Formula  Case  Functional  Remark  Result
EtSH adsorbed on hydroxylated α-Al2O3(0001), with 15.3 bridging OH per nm²  intact molecule, surface coverage 0.73 nm^-2  rev-vdW-DF2//r²SCAN+rVV10  not checked against measurements  adsorption energy (negative if bound) -0.53 eV
acetic acid adsorbed on amorphous HfO2 with 6.7 OH per nm²  intact molecule, surface coverage 0.84 nm^-2  rev-vdW-DF2//r²SCAN+rVV10  not checked against measurements; one small patch, and a learned potential made the glass  adsorption energy (negative if bound) -1.14 eV
propane adsorbed on α-cristobalite SiO2(101) with 4.9 single silanols per nm²  intact molecule, surface coverage 0.61 nm^-2  HSE06-D3//r²SCAN+rVV10  the same calculation in r2SCAN+rVV10 missed its lab check  adsorption energy (negative if bound) -0.35 eV
AlMe3 adsorbed on Si(111), with one CH3 on each top Si atom  intact molecule, surface coverage 0.87 nm^-2  ωB97M-V//r²SCAN+rVV10  not checked against measurements; counts from the monomer, though the vapour can be largely dimers  adsorption energy (negative if bound) -0.51 eV
Mo(PF3)6 adsorbed on Mo(110)  -  rev-vdW-DF2  this method missed its lab check  adsorption energy (negative if bound) -0.44 eV; formation energy (against Mo(s), HF(g), PH3(g) and H2(g)) -11.90 eV
dicobalt hexacarbonyl tert-butylacetylene adsorbed on Ru(0001), with a full layer of H in fcc hollows  intact molecule, surface coverage 0.63 nm^-2  vdW-DF2  not checked against measurements  adsorption energy (negative if bound) -0.75 eV
MgCp2 adsorbed on β-Si3N4(0001) with 6.0 NH2 and 6.0 NH per nm²  intact molecule, surface coverage 0.67 nm^-2  rev-vdW-DF2//r²SCAN+rVV10  not checked against measurements; partly dissociated, with a bond stretched by over 18%  adsorption energy (negative if bound) -0.61 eV
BH2OH(ads) on W(110)  -  r²SCAN+rVV10//rev-vdW-DF2  the same calculation in rev-vdW-DF2 missed its lab check  adsorption energy (negative if bound) -2.71 eV; formation energy (against BH3(g), H2O(g) and H2(g)) -4.12 eV